First-principles data

At the r2SCAN level, SnGe2SiO8 in Cmm2 shows an average electron effective mass of 0.28 m0.